Computed values

interstitial O near SiO2-covered polar faces of Al0.25Ga0.75N, 0.3 Å into the amorphous SiO2 from interface 2, the N face, (000-1), of Al0.25Ga0.75N against SiO2, bonded to 1 Ga + 1 O + 1 Si at charge +2, bonded to 1 Ga + 1 Si at charge -2; DFT-HSE06 (remark: one site in one model; shallow levels aren't counted; the defect moves or rebonds away from this site; its depth differs with its charge); stable charge state at the VBM of Al0.25Ga0.75N 1 e; charge state with the lowest formation energy for EF at the CBM of Al0.25Ga0.75N -2 e